DFT results

Σ65 (11 3 0)[001] symmetric tilt grain boundary in bcc Ta
functional: PBEsol + spin-orbit coupling + Landauer transport
remark: the same calculation in r2SCAN missed its lab check
area-normalized resistance: 0.608 fΩ m²
average reflection probability R: 52.3 %
specific Landauer conductance (per unit area): 0.8611 ×10¹⁵ S/m²

(10-12) twin boundary in WC-type WC
functional: LAK + Landauer transport
remark: the same calculation in r2SCAN missed its lab check on pure metals' clean boundaries
area-normalized resistance: 4.56 fΩ m²
average reflection probability R: 48.3 %
specific Landauer conductance (per unit area): 0.1060 ×10¹⁵ S/m²

hcp Ru(0001) / Mo-terminated W5Si3-type Mo5Si3(110) junction, written bottom/top, 16:3 surface unit cells matched, mismatch strain up to 1.3%, each crystal twisted by 9° from the previous one (close-packed rows)
functional: r2SCAN + Landauer transport
remark: this method missed its lab check on sharp joins of pure metals; an idealized interface; may not be converged; a lower structure may exist
area-normalized resistance: 2.06 fΩ m²
1 − T̄ for electrons incident from the lower Ru (T̄ = mean transmission probability): 82.8 %
average electron reflection probability on incidence from the upper Mo<sub>5</sub>Si<sub>3</sub>: 37.1 %
specific Landauer conductance (per unit area): 0.2906 ×10¹⁵ S/m²

fcc Rh(111) / 1 atomic plane of bcc W(110) / fcc Rh(111) junction, stack listed bottom to top, 6:5:6 surface unit cells, maximum strain 2.6%, twist between close-packed rows of successive crystals 19° then 19°, leads twinned
functional: LAK + Landauer transport
remark: the same calculation in r2SCAN missed its lab check on sharp joins of pure metals; an idealized interface; a layer is distorted or partly rebuilt
area-normalized resistance: 1.08 fΩ m²
average reflection probability R: 71.0 %
specific Landauer conductance (per unit area): 0.6553 ×10¹⁵ S/m²

bcc molybdenum (110) junction containing 10.7 oxygen atoms per square nanometre at the interface, bottom-up layer sequence, 0° between close-packed rows
functional: LAK + Landauer transport
remark: the same calculation in r2SCAN missed its lab check on sharp joins of pure metals; an idealized interface
area-normalized resistance: 2.94 fΩ m²
average reflection probability R: 76.6 %
specific Landauer conductance (per unit area): 0.2607 ×10¹⁵ S/m²

fcc Rh(111) / melt-quenched TiN (≈ 5 Å) / fcc Rh(111) trilayer, lowest-energy of 3 small models, layers bottom-up, close-packed directions parallel, leads aligned
functional: LAK + Landauer transport
remark: the same calculation in r2SCAN missed its lab check on sharp joins of pure metals; a learned potential made the glass; the film has reacted with the leads
area-normalized resistance: 3.54 fΩ m²
average reflection probability R: 88.8 %
specific Landauer conductance (per unit area): 0.2510 ×10¹⁵ S/m²

symmetric tilt boundary on the (11-23) plane of hcp osmium, rotation axis [1-100]
functional: r2SCAN + Landauer transport
remark: this method missed its lab check; may not be converged
area-normalized resistance: 0.780 fΩ m²
average reflection probability R: 52.9 %
specific Landauer conductance (per unit area): 0.6784 ×10¹⁵ S/m²

the hcp Ru(10-10) / 15.6 O atoms per nm² / hcp Ru(10-10) junction, listed from the bottom up, close-packed rows parallel
functional: r2SCAN + Landauer transport
remark: this method missed its lab check on sharp joins of pure metals; an idealized interface; it has moments that may be an artifact
area-normalized resistance: 1.42 fΩ m²
average reflection probability R: 66.8 %
specific Landauer conductance (per unit area): 0.4703 ×10¹⁵ S/m²

bcc tungsten (110) junction containing 3.5 fluorine atoms per square nanometre at the interface, bottom-up layer sequence, 0° between close-packed rows
functional: LAK + Landauer transport
remark: the same calculation in r2SCAN missed its lab check on sharp joins of pure metals; an idealized interface
area-normalized resistance: 0.828 fΩ m²
average reflection probability R: 36.7 %
specific Landauer conductance (per unit area): 0.4426 ×10¹⁵ S/m²

F at 7.7 atoms per nm² sandwiched by FeB-type TiSi(010) on either side, bottom-up layer sequence, 0° between close-packed rows
functional: LAK + Landauer transport
remark: the same calculation in r2SCAN missed its lab check on sharp joins of pure metals; an idealized interface
area-normalized resistance: 6.48 fΩ m²
average reflection probability R: 61.5 %
specific Landauer conductance (per unit area): 0.09488 ×10¹⁵ S/m²

asymmetric 46.8° grain boundary (1 -12 8)/(14 -3 2) (Σ19) in fcc Rh
functional: PBEsol + Landauer transport
remark: the same calculation in r2SCAN missed its lab check
area-normalized resistance: 0.338 fΩ m²
mean reflection coefficient for electrons arriving from the (1 -12 8) grain: 43.8 %
mean reflection coefficient for electrons arriving from the (14 -3 2) grain: 44.6 %
specific Landauer conductance (per unit area): 1.306 ×10¹⁵ S/m²

Σ29 (423)[11-2] symmetric tilt grain boundary in fcc Ir
functional: PBEsol + spin-orbit coupling + Landauer transport
remark: the same calculation in r2SCAN missed its lab check
area-normalized resistance: 0.571 fΩ m²
average reflection probability R: 51.7 %
specific Landauer conductance (per unit area): 0.9055 ×10¹⁵ S/m²

symmetric tilt grain boundary (109)[010] of C11b-type MoSi<sub>2</sub>
functional: LAK + Landauer transport
remark: the same calculation in r2SCAN missed its lab check on pure metals' clean boundaries; sensitive to the cell, as the crystal has few channels
area-normalized resistance: 10.4 fΩ m²
average reflection probability R: 53.9 %
specific Landauer conductance (per unit area): 0.05171 ×10¹⁵ S/m²

Al-terminated theta-CuAl<sub>2</sub>(110) joined to Al<sub>2</sub>-terminated theta-CuAl<sub>2</sub>(110) through 8.2 × 10¹⁴ atoms cm⁻² of oxygen, bottom-up layer sequence, 0° between close-packed rows
functional: r2SCAN + Landauer transport
remark: this method missed its lab check on sharp joins of pure metals; an idealized interface
area-normalized resistance: 1.07 fΩ m²
average reflection probability R: 49.0 %
specific Landauer conductance (per unit area): 0.4568 ×10¹⁵ S/m²

Ir(111)/Mo(110)/Ir(111) heterostructure (fcc/bcc/fcc, 7 atomic planes of Mo), lowest layer named first, shared in-plane supercell holding 15:14:15 surface cells, peak strain 1.4%, angle between close-packed rows across the lower interface 11°, across the upper 11°, metal on both sides oriented alike
functional: r2SCAN + Landauer transport
remark: this method missed its lab check on sharp joins of pure metals; an idealized interface
area-normalized resistance: 1.77 fΩ m²
average reflection probability R: 76.9 %
specific Landauer conductance (per unit area): 0.4353 ×10¹⁵ S/m²

(10-12)[1-210] symmetric tilt grain boundary in AlB2-type TiB2
functional: LAK + Landauer transport
remark: the same calculation in r2SCAN missed its lab check on pure metals' clean boundaries
area-normalized resistance: 3.18 fΩ m²
average reflection probability R: 50.8 %
specific Landauer conductance (per unit area): 0.1598 ×10¹⁵ S/m²